Calculated properties

[ωB97M-V/C-PCM//B3LYP-D4] aq. reaction forming Ti(OH)₃(OOH) plus Si(OH)₄ from H₂O₂ plus Ti(OH)₃(OSi(OH)₃), undissociated solutes at 1 mol L⁻¹ in pure water, no explicit solvent molecules (remark: checked against only a few measurements): ΔG_rxn at 25 °C = 1.0 kJ/mol
[LC-ωPBE-D3(BJ)/SMD//B3LYP-D4] reaction producing In(OH)₂(OOH)(H₂O) plus Ga(OH)₃(H₂O) from In(OH)₂(OGa(OH)₂(H₂O))(H₂O) and H₂O₂ in aqueous medium, undissociated solutes at 1 mol L⁻¹ in pure water, no explicit solvent molecules (remark: checked against only a few measurements): ΔG_rxn at 25 °C = 50.0 kJ/mol